Computed values

compound, space group, case, functional, result
Ba2CuGe2O7(100) slab, No. 113, 12.7 Å thick film, DFT (PBEsol), CBM depth below vacuum 4.1 eV
MgCu4In, No. 216, "Fe dopant on a Cu site (Fe_Cu), 1/16 substitution", HSEsol, density of states within about 0.4 eV of the Fermi energy 0.340 states/eV per atom; DOS spin polarization near EF -1.87 %; total magnetization of the cell 2.679 μ_B; max. atomic spin moment ms 3.084 μ_B
SnTe2, No. 139, -, r2SCAN+rVV10, density of states within about 0.4 eV of the Fermi energy 0.556 states/eV per atom
Ba2YMoO6, Fm-3m, "(110) surface, 11.8 Å film", HSE06 hybrid DFT, calculated VBM–CBM gap 0.0 eV